First-principles data

1. BaCdAlF7 (P2/c), ion: Mn2+: r2SCAN+U, scaled to measurement r²SCAN+U emission energy Eem of Mn²⁺ 2.31 eV
2. Ca3HfO9Si2 (P21/c): r2SCAN+U, scaled to measurement r²SCAN+U emission energy Eem of Mn²⁺ 2.10 eV